When rhombohedral GaIn3O6 (R3) (+0.75% biaxial strain in the (0001) plane) is calculated with PBEsol (remark: doubtful), the m_h* (harmonic average over directions) is 3.046 m_0.
We ran SCAN on LuGaO3 (P63/mmc) (on the lattice of LuAlO3) and found that its m_h* (harmonic average over directions) is 1.188 m_0.
When TiGeO4 (P-421m) (on the lattice of SnGeO4) is calculated with PBE, the m_h* (harmonic average over directions) is 1.849 m_0.
When LiLaBr4 (R-3m) is calculated with vdW-DF-C09, the m_h* (harmonic average over directions) is 1.552 m_0.
We ran WC on trigonal MgCd2S3 (P3m1) (+1.2% biaxial strain in the (0001) plane) and found that its m_h* (harmonic average over directions) is 0.392 m_0.
We ran revTPSS on orthorhombic CSi3O8 (Cmmm) and found that its m_h* (harmonic average over directions) is 1.430 m_0.
When LaAlGa2O6 (R3) is calculated with LDA (VWN), the m_h* (harmonic average over directions) is 1.938 m_0.
We ran optB88-vdW on tetragonal Ti2SnSr3O9 (P4/mmm) (remark: doubtful) and found that its m_h* (harmonic average over directions) is 1.199 m_0.
We ran r2SCAN on hexagonal Pt2SrBaO6 (P-6m2) and found that its m_h* (harmonic average over directions) is 1.892 m_0.
When monoclinic Co2SbAsS2 (P21) (+0.8% biaxial strain in the (001) plane) is calculated with PBE, the m_h* (harmonic average over directions) is 0.530 m_0, the energy relative to the unstrained structure is 1.762 meV/atom and the direction-averaged in-plane stress σ_ip (positive for tension) is 2.354 GPa.
When orthorhombic SbTaCl8 (Cmmm) (at 1.5 GPa) is calculated with optB88-vdW, the m_h* (harmonic average over directions) is 1.142 m_0.
We ran PBE+D3 on tetragonal Au4LaNaO8 (I-4) and found that its m_h* (harmonic average over directions) is 3.637 m_0.